Computed values

thermal ALD of Ir on Ir(211) from Ir(MeCp)(cod), then HCOOH, doses: 10 Pa for 2 s then 100 Pa for 10 s, with 5 s purges, cod: 1,5-cyclooctadiene by a mean-field microkinetic model on rev-vdW-DF2 (worse than guessing on published processes) (remark: this model missed its lab check; every site acts as a step edge in the model; the precursor already loosens a ligand as it lands; the model has no sink for the precursor's carbon, so any that stays limits growth; no growth of Ir, with solid C favoured; that may be false, as this functional puts deposition too far uphill; deposition starts late, within 200 more cycles) -> net growth per cycle of iridium at a deposition temperature of 400 °C 0.00 atoms/nm²